CrAlF6 in P-31c, Hg substituting for Al, 1 in 6
functional: r²SCAN
net spin magnetisation per cell: 17 μ_B
maximum spin magnetic moment on a single atom: 2.386 μ_B

La3MoO6 in R-3, no. 148, neutral Cu interstitial (Cu_i), 40-atom cell
functional: AM05
remark: not the ground state
net spin magnetisation per cell: 11 μ_B
maximum spin magnetic moment on a single atom: 2.300 μ_B

Cs2LiIrBr6 in P-3m1, no. 164, Se atom occupying a Br lattice site (SeBr), 1 in 18
functional: SCAN+rVV10
net spin magnetisation per cell: 0.999 μ_B
maximum spin magnetic moment on a single atom: 0.390 μ_B

Ba3Ti2MnO9 in P-3m1, no. 164, neutral O monovacancy (VO) (next to 2 Ti), 45-atom cell
functional: r2SCAN+rVV10
net spin magnetisation per cell: 11 μ_B
maximum spin magnetic moment on a single atom: 3.419 μ_B

In5Ga3P5Sb3 in P1, no. 1, Ru atom occupying a Ga lattice site (RuGa) (site 2 of 3), 1 in 6
functional: r2SCAN+D3(BJ)
remark: doubtful: the moment doesn't fit the electron count, so bands are partly filled on this k-mesh
net spin magnetisation per cell: 0.889 μ_B
maximum spin magnetic moment on a single atom: 0.398 μ_B

Mg2FeTaO6 in R3, no. 146, Mn atom occupying a Fe lattice site (MnFe), 1 in 4
functional: GGA-PBEsol
remark: not the ground state; doubtful: the moment doesn't fit the electron count, so bands are partly filled on this k-mesh
net spin magnetisation per cell: 18.83 μ_B
maximum spin magnetic moment on a single atom: 3.799 μ_B

SrCu2B2O6 in I4/mcm, no. 140, neutral O self-interstitial (O_i), 44-atom cell
functional: GGA-PBEsol
remark: not the ground state; doubtful: the moment doesn't fit the electron count, so bands are partly filled on this k-mesh
net spin magnetisation per cell: 6.144 μ_B
maximum spin magnetic moment on a single atom: 0.592 μ_B

cubic Laves phase UIr2, La atom occupying a U lattice site (LaU), 1 in 8
functional: r²SCAN
remark: doubtful
net spin magnetisation per cell: 14.37 μ_B

SrVO3 in P21/m, Sb substituting for V, 1 in 6
functional: r2SCAN+D3(BJ)
net spin magnetisation per cell: 4 μ_B
maximum spin magnetic moment on a single atom: 0.753 μ_B

K2SrSnCl6 in R3, no. 146, neutral Li interstitial (Li_i), 30-atom cell
functional: r²SCAN
net spin magnetisation per cell: 0.992 μ_B
maximum spin magnetic moment on a single atom: 0.355 μ_B

WMoS3Se in P-3m1, no. 164, As atom occupying a Se lattice site (AsSe), 1 in 6
functional: r2SCAN+D3(BJ)-ATM
remark: doubtful
net spin magnetisation per cell: 0.309 μ_B
maximum spin magnetic moment on a single atom: 0.059 μ_B

monoclinic gallium(II) telluride in C2/m, no. 12, Hg atom occupying a Ga lattice site (HgGa) (site 1 of 3), 1 in 18
functional: LDA
remark: doubtful
net spin magnetisation per cell: 0.000 μ_B
maximum spin magnetic moment on a single atom: 0.000 μ_B

MgCd2Sn3O6 in P1, no. 1, N atom occupying an O lattice site (NO) (next to 2 Cd and 2 Sn), 1 in 12
functional: r2SCAN+D3(BJ)
net spin magnetisation per cell: 1 μ_B
maximum spin magnetic moment on a single atom: 0.362 μ_B

titanite-type CaGe2O5 in C2/c, no. 15, Ir atom occupying a Ca lattice site (IrCa), 1 in 4
functional: LDA
net spin magnetisation per cell: 1.001 μ_B
maximum spin magnetic moment on a single atom: 0.728 μ_B

In6AlP7 in Cm, no. 8, neutral P monovacancy (VP) (site 4 of 4), 28-atom cell
functional: AM05
remark: doubtful: the moment doesn't fit the electron count, so bands are partly filled on this k-mesh
net spin magnetisation per cell: 0.852 μ_B
maximum spin magnetic moment on a single atom: 0.207 μ_B

D0c Pt3Al, Co atom occupying an Al lattice site (CoAl), 1 in 8
functional: HSE
remark: doubtful
net spin magnetisation per cell: 3.903 μ_B

Cd3Zn2Se3Te2 in P1, In substituting for Zn (next to 3 Se and 1 Te), 1 in 6
functional: SCAN+rVV10
remark: doubtful: the moment doesn't fit the electron count, so bands are partly filled on this k-mesh
net spin magnetisation per cell: 0.834 μ_B
maximum spin magnetic moment on a single atom: 0.171 μ_B

ZrSHBr, neutral Br monovacancy (VBr) in a sheet, 48-atom cell
functional: LDA
net spin magnetisation per cell: 1 μ_B
maximum spin magnetic moment on a single atom: 0.264 μ_B

NbWMo6 in P4/mmm, no. 123, Mn atom occupying a W lattice site (MnW), 1 in 4
functional: GGA-PBEsol
remark: doubtful
net spin magnetisation per cell: 1.486 μ_B

potassium hydride (KH) in Fm-3m, no. 225, neutral H monovacancy (VH), 32-atom cell
functional: r²SCAN
net spin magnetisation per cell: 1 μ_B
maximum spin magnetic moment on a single atom: 0.014 μ_B

Hf2ZrSiC4 in P3m1, no. 156, Al atom occupying a Si lattice site (AlSi), 1 in 4
functional: r2SCAN+D3(BJ)-ATM
remark: doubtful: the moment doesn't fit the electron count, so bands are partly filled on this k-mesh
net spin magnetisation per cell: 0.851 μ_B
maximum spin magnetic moment on a single atom: 0.194 μ_B

Ti4AlN3 in P63/mmc, Cr substituting for Al, 25% Cr
functional: GGA-PBEsol
remark: doubtful: the moment doesn't fit the electron count, so bands are partly filled on this k-mesh
net spin magnetisation per cell: 2.788 μ_B
maximum spin magnetic moment on a single atom: 2.492 μ_B

C3Se2Cl4 in P2_1/m, no. 11, neutral Cl-on-Se antisite (ClSe), 36-atom cell
functional: r2SCAN-L
net spin magnetisation per cell: 1 μ_B
maximum spin magnetic moment on a single atom: 0.247 μ_B

TiO2-II in Pbcn, Ag substituting for Ti, 1 in 8
functional: r²SCAN
net spin magnetisation per cell: 1 μ_B
maximum spin magnetic moment on a single atom: 0.348 μ_B